DFT results

Within LDA, monoclinic Zr₂Ti₃Si₄ in P2₁/c, No. 14 is found to have an electronic density of states near the Fermi level (within about 0.4 eV) of 0.637 states/eV per atom.
Se at the Br position in cubic Cs₂MoBr₆ in Fm3̄m, No. 225 (1 in every 24 substituted) was studied in PBEsol, where its electronic density of states near the Fermi level (within about 0.4 eV) equals 0.360 states/eV per atom, its electron spin polarization in an energy window around E_F equals 98.07 %, its net spin magnetisation per cell equals 7 μ_B and its max. atomic spin moment m_s equals 1.551 μ_B.
Within PBEsol, B at the P position (next to 2 Co, 1 Fe and 1 P) in monoclinic FeCoP₄ in P2/m, No. 10 (1 in every 16 substituted) is found to have an electronic density of states near the Fermi level (within about 0.4 eV) of 0.287 states/eV per atom, an electron spin polarization in an energy window around E_F of -1.02 %, a net spin magnetisation per cell of 0.727 μ_B and a max. atomic spin moment m_s of 0.207 μ_B.
cubic HfZrV₄ in F4̄3m, No. 216 was studied in r2SCAN+rVV10, where its electronic density of states near the Fermi level (within about 0.4 eV) equals 2.017 states/eV per atom.
Sc substituting for Ti in Ti2AlC MAX phase in P63/mmc (6.25% Sc) was studied in LDA, where its electronic density of states near the Fermi level (within about 0.4 eV) equals 0.447 states/eV per atom.
Sc at the Y position in hexagonal Y₂NiAs₂ in P6₃/mmc, No. 194 (1 in every 12 substituted) was studied in MS1, where its electronic density of states near the Fermi level (within about 0.4 eV) equals 0.276 states/eV per atom.
Within LDA, hexagonal MgZrAl in P6̄2m, No. 189 is found to have an electronic density of states near the Fermi level (within about 0.4 eV) of 0.596 states/eV per atom.
Within HSE06, Fe at the vanadium position in rhombohedral TaNb₄VN₆ in R3, No. 146 (1 in every 4 substituted) is found to have an electronic density of states near the Fermi level (within about 0.4 eV) of 0.137 states/eV per atom, an electron spin polarization in an energy window around E_F of 1.08 %, a net spin magnetisation per cell of 2.852 μ_B and a max. atomic spin moment m_s of 3.383 μ_B.